formula & space group & method & result \\
\hline
Cu$_{3}$OF$_{5}$ & P-1 & r²SCAN & maximum sphere-projected spin moment 0.97 μ_B \\
KNaZnH4 & P21/m & r²SCAN & K 3p orbital occupancy per atom 6.0; normalized first moment of the occupied K 3p projected density of states about the VBM -12.74 eV; Zn 3d orbital occupancy per atom 10; normalized first moment of the occupied Zn 3d projected density of states about the VBM -5.14 eV; H 1s orbital occupancy per atom 1.6; normalized first moment of the occupied H 1s projected density of states about the VBM -1.54 eV \\
Ca$_{3}$As$_{2}$F & C2/c & HSE & calculated E$_{g}$^dir 1.62 eV; calculated E$_{g}$ (with SOC) 1.43 eV \\
K$_{3}$Tl(IO$_{3}$)$_{6}$ & P-1 & r²SCAN & minimum I–O interatomic distance 1.79 Å; minimum Tl–O interatomic distance 2.21 Å; minimum K–O interatomic distance 2.68 Å \\
HgGa$_{4}$As$_{4}$Se & R3m & r²SCAN+rVV10 & band gap pressure coefficient 88.2 meV/GPa; calculated volume deformation potential of the band gap a$_{V}$ -6.17 eV; calculated rate of change of the minimum vertical gap with the natural logarithm of volume -6.17 eV; bulk modulus (K) 70.0 GPa \\
ULa2LiS6 & P2_1/c, No. 14 & r²SCAN shifted to the HSE06 gap & refractive index at 589 nm at 24° to the c axis 2.56; n (λ = 589 nm, E at 57° to a) 2.59; index of refraction for b-polarized light (589 nm) 2.60 \\
Gd$_{2}$GeB$_{2}$O$_{8}$ & Pbcn & r²SCAN & mean net atomic charge of Gd from Bader analysis 2.24 e; mean net atomic charge of Ge from Bader analysis 2.47 e; mean net atomic charge of B from Bader analysis 2.42 e; mean net atomic charge of O from Bader analysis -1.48 e \\
CaRh$_{2}$Sn$_{4}$ & Pnma & r²SCAN & intraband plasma frequency 3.61 eV; √⟨v_F²⟩ 6.07 ×10⁵ m/s; ρλ 24.2 ×10⁻¹⁶ Ω m²; minimum plasma frequency 2.14 eV; maximum plasma energy ħω_p 5.43 eV; resistivity scaling figure of merit ρλ for the best axis 11.2 ×10⁻¹⁶ Ω m² \\
L12 Pd$_{3}$Pt & Pm-3m & r²SCAN & optical reflectivity R at 450 nm 69 %; optical reflectivity R at 550 nm 72 %; optical reflectivity R at 633 nm 76 %; optical reflectivity R at 650 nm 76 % \\
Sr$_{3}$Pt$_{2}$Al$_{2}$ & Pbcm & r²SCAN & calculated bandgap 0.00 eV \\
Ag$_{6}$Ga$_{3}$Al$_{2}$ & R-3m & r²SCAN & absorptive part of the interband relative permittivity at 3 eV 7.6; absorptive part of the interband relative permittivity at 5 eV 4.5 \\
C$_{10}$H$_{5}$BrF$_{6}$O$_{3}$S & P-1 & HSE & calculated E$_{g}$^dir 4.03 eV; calculated E$_{g}$ (with SOC) 3.93 eV \\